Computed values

According to DD-PBE0, interstitial O in amorphous Ga-Zn oxide (Ga:Zn = 1:2) (at a site where it rests at charge 0 as a peroxide ion, with O bonded to Zn at 1.97 Å, Ga at 2.21 Å, Zn at 2.24 Å, and O bonded to Zn at 1.93 Å, Zn at 2.00 Å) (remark: a learned potential made the glass; not checked against measurements, and a related check on crystals missed; a single hole may be bound too weakly; one site in one model; includes a lasting rearrangement of the glass) has an Ec − ε(2-/-) of 2.06 eV and an ε(2-/-) − Ev of 1.91 eV.
At the HSE06 level, interstitial O in amorphous In-Ga-Zn oxide (In:Ga:Zn = 4:1:1) (at a site where it rests at charge 0 as a peroxide ion, with O bonded to Ga at 1.94 Å, Zn at 2.11 Å, In at 2.47 Å, and O bonded to In at 2.25 Å, In at 2.29 Å) (remark: a learned potential made the glass; not checked against measurements, and a related check on crystals missed; a single hole may be bound too weakly; one site in one model) shows an Ec − ε(-/0) of 0.79 eV, an Ec − ε(2-/-) of 0.60 eV, an ε(-/0) − Ev of 1.44 eV and an ε(2-/-) − Ev of 1.63 eV.
According to HSE06 (relaxed in HSE06), N occupying the oxygen site in underdense a-InGaZnO₄ (ρ = 5.24 g cm⁻³) (at an O site originally bonded to Zn at 2.00 Å, In at 2.04 Å, In at 2.05 Å) (remark: a learned potential made the glass; not checked against measurements, and a related check on crystals missed; the RPA puts such levels lower in energy; one site in one model) has an Ec − ε(-/+) of 0.72 eV.
According to DD-PBE0, N on O's site in amorphous In-Ga-Zn oxide (In:Ga:Zn = 1:1:4) (at an O site originally bonded to Zn at 1.91 Å, Zn at 1.95 Å, Zn at 1.96 Å, In at 2.18 Å) (remark: a learned potential made the glass; not checked against measurements, and a related check on crystals missed; one site in one model) has an Ec − ε(-/+) of 1.22 eV and an ε(-/+) − Ev of 2.07 eV.
At the HSE06 (relaxed in HSE06) level, the O₂ interstitial in amorphous In-Ga oxide with a cation ratio of In:Ga = 3:1 (at a site beside a void where it rests at charge 0 as a triplet O2 molecule, with O bonded to In at 2.64 Å, and O bonded to In at 2.51 Å, In at 2.51 Å) (remark: a learned potential made the glass; not checked against measurements, and a related check on crystals missed; one site in one model; includes a lasting rearrangement of the glass) shows an Ec − ε(-/0) of 1.28 eV.
At the HSE06 (relaxed in HSE06) level, oxygen interstitial (O_i) in amorphous Ga-Zn oxide with Ga:Zn = 1:5 (at a site where it rests at charge 0 as a peroxide ion, with O bonded to Zn at 1.99 Å, Zn at 2.02 Å, and O bonded to Zn at 2.05 Å, Zn at 2.12 Å) (remark: a learned potential made the glass; not checked against measurements, and a related check on crystals missed; the RPA puts such levels lower in energy; one site in one model) shows an Ec − ε(2-/0) of 1.23 eV.
According to HISS, molecular O₂ trapped interstitially in an amorphous In/Ga/Zn oxide, In:Ga:Zn = 5:1:3 (at a site beside a void where it rests at charge 0 as a triplet O2 molecule, with O bonded to Zn at 2.47 Å, In at 2.64 Å, and O bonded to Zn at 2.40 Å) (remark: a learned potential made the glass; not checked against measurements, and a related check on crystals missed; one site in one model) has an Ec − ε(2-/0) of 1.17 eV.
According to dielectric-dependent range-separated hybrid r2SCAN, h-BN (monolayer, free-standing), defect: Ga_N (remark: the conduction band edge is a weakly bound state; such values missed their lab check) has an Ec − ε(0/+) of 4.90 eV and an Ec − ε(-/0) of 2.03 eV.
According to r²SCAN, oxygen interstitial (O_i) in amorphous In-Zn oxide with In:Zn = 1:3 (at a site where it rests at charge 0 as a peroxide ion, with O bonded to Zn at 1.98 Å, Zn at 2.04 Å, Zn at 2.42 Å, and O bonded to Zn at 1.98 Å, Zn at 2.04 Å) (remark: a learned potential made the glass; not checked against measurements, and a related check on crystals missed; a single hole may be bound too weakly; one site in one model) has an Ec − ε(-/0) of 0.04 eV, an Ec − ε(2-/-) of 0.36 eV, an ε(-/0) − Ev of 0.93 eV and an ε(2-/-) − Ev of 0.61 eV.
At the HSE06 (relaxed in HSE06) level, oxygen interstitial (O_i) in amorphous In-Ga oxide with In:Ga = 1:5 (at a site where it rests at charge 0 as a peroxide ion, with O bonded to Ga at 1.89 Å, In at 2.19 Å, and O bonded to Ga at 1.92 Å, Ga at 1.99 Å) (remark: a learned potential made the glass; not checked against measurements, and a related check on crystals missed; the RPA puts such levels lower in energy; one site in one model) shows an Ec − ε(2-/0) of 1.50 eV.
According to r²SCAN, molecular O₂ trapped interstitially in an amorphous In/Ga/Zn oxide, In:Ga:Zn = 1:3:2 (at a site beside a void where it rests at charge 0 as a triplet O2 molecule, with O bonded to no metal, and O bonded to no metal) (remark: a learned potential made the glass; not checked against measurements, and a related check on crystals missed; one site in one model) has an Ec − ε(2-/0) of 0.69 eV, an Ec − ε(-/0) of 0.41 eV and an Ec − ε(2-/-) of 0.96 eV.
According to HSE06, amorphous indium gallium zinc oxide (In:Ga:Zn = 1:3:6 in atomic ratio) with interstitial hydrogen (154-atom sample no. 5) (remark: a learned potential made the glass; not checked against measurements; the RPA puts such levels lower in energy) has an E_CBM − ε(+1/-1) for the lowest-energy site at each q (hydride only at q = -1) of -0.69 eV and a defect level +1/-1 below EC (positive = below the CBM), with each charge state at its minimum-energy site of -0.60 eV.
According to r²SCAN, self-trapped holes (a peroxide at charge +2) in amorphous In2O3 (on atoms within a few Å of an O site at the top of the valence band, originally bonded to In at 2.06 Å, In at 2.15 Å, In at 2.17 Å) (remark: a learned potential made the glass; not checked against measurements, and a related check on crystals missed; a single hole may be bound too weakly; one site in one model) has an Ec − ε(+/2+) of 0.70 eV, an Ec − ε(0/+) of 0.93 eV, an ε(+/2+) − Ev of 0.29 eV and an ε(0/+) − Ev of 0.06 eV.
According to DD-PBE0, Cl on O's site in amorphous In-Ga-Zn oxide (In:Ga:Zn = 3:2:1) (at an O site originally bonded to Ga at 1.84 Å, In at 2.08 Å, In at 2.11 Å) (remark: a learned potential made the glass; not checked against measurements; one site in one model; the ion has left its site, so it's more like an interstitial near a neutral vacancy) has an Ec − ε(-/+) of -0.79 eV.
At the HSE06 level, the N_O defect in a-In-Ga-O (In/Ga = 1/2) (at an O site originally bonded to Ga at 1.85 Å, In at 2.12 Å, In at 2.19 Å, Ga at 2.21 Å) (remark: a learned potential made the glass; not checked against measurements, and a related check on crystals missed; the RPA puts such levels lower in energy; one site in one model) shows an Ec − ε(-/+) of 1.43 eV.
At the HISS level, the N_O defect in a-In-Zn-O (In/Zn = 5/1) (mean over sites) (remark: a learned potential made the glass; not checked against measurements, and a related check on crystals missed; a single hole may be bound too weakly) shows an Ec − ε(0/+) of 0.59 eV, an Ec − ε(-/0) of 0.45 eV, an ε(0/+) − Ev of 2.19 eV and an ε(-/0) − Ev of 2.33 eV.
At the DD-PBE0 level, the fluorine-on-oxygen substitutional defect in Ga₂O₃ (amorphous) (at an O site originally bonded to Ga at 1.90 Å, Ga at 1.90 Å, Ga at 1.98 Å) (remark: a learned potential made the glass; not checked against measurements; one site in one model) shows an Ec − ε(-/+) of 0.54 eV.
According to r²SCAN, amorphous indium gallium zinc oxide (In:Ga:Zn = 3:1:1 in atomic ratio) with interstitial oxygen (at a site where it rests at charge 0 as a peroxide ion, with O bonded to Zn at 1.97 Å, Ga at 2.04 Å, and O bonded to In at 2.09 Å, In at 2.19 Å) (remark: a learned potential made the glass; not checked against measurements, and a related check on crystals missed; the RPA puts such levels lower in energy; one site in one model) has an Ec − ε(2-/0) of 0.29 eV.
According to HISS, the F_O defect in a-In-Zn-O (In/Zn = 2/1) (at an O site originally bonded to Zn at 1.90 Å, In at 2.05 Å, In at 2.08 Å) (remark: a learned potential made the glass; not checked against measurements; one site in one model; the ion has left its site, so it's more like an interstitial near a neutral vacancy; includes a lasting rearrangement of the glass) has an Ec − ε(-/+) of -0.58 eV.
At the HISS level, the N_O defect in a-Ga-Zn-O (Ga/Zn = 2/1) (at an O site originally bonded to Ga at 1.87 Å, Ga at 1.90 Å, Ga at 1.94 Å) (remark: a learned potential made the glass; not checked against measurements, and a related check on crystals missed; one site in one model) shows an Ec − ε(-/+) of 2.23 eV and an ε(-/+) − Ev of 2.01 eV.
According to HISS, a substitutional nitrogen impurity (N_O) in amorphous In-Ga-Zn-O of composition In:Ga:Zn = 1:4:1 (at an O site originally bonded to Ga at 1.87 Å, Ga at 2.10 Å, In at 2.18 Å) (remark: a learned potential made the glass; not checked against measurements, and a related check on crystals missed; one site in one model) has an Ec − ε(-/+) of 1.25 eV and an ε(-/+) − Ev of 2.56 eV.
At the HSE06 (relaxed in HSE06) level, amorphous indium gallium zinc oxide (In:Ga:Zn = 3:1:2 in atomic ratio) with interstitial hydrogen (168-atom sample no. 1) (remark: a learned potential made the glass; not checked against measurements; the RPA puts such levels lower in energy) shows an E_CBM − ε(+1/-1) for the lowest-energy site at each q (hydride only at q = -1) of -1.09 eV and a defect level +1/-1 below EC (positive = below the CBM), with each charge state at its minimum-energy site of -0.96 eV.
According to HSE06, the N_O defect in a-In-Zn-O (In/Zn = 1/5) (at an O site originally bonded to Zn at 1.94 Å, Zn at 1.96 Å, Zn at 1.96 Å, Zn at 2.03 Å) (remark: a learned potential made the glass; not checked against measurements, and a related check on crystals missed; a single hole may be bound too weakly; one site in one model) has an Ec − ε(0/+) of 0.78 eV, an Ec − ε(-/0) of 0.82 eV, an ε(0/+) − Ev of 1.40 eV and an ε(-/0) − Ev of 1.36 eV.
According to HSE06, the N_O defect in a-In-Ga-O (In/Ga = 1/1) (at an O site originally bonded to Ga at 1.81 Å, In at 2.05 Å, In at 2.21 Å) (remark: a learned potential made the glass; not checked against measurements, and a related check on crystals missed; the RPA puts such levels lower in energy; one site in one model) has an Ec − ε(-/+) of 0.78 eV.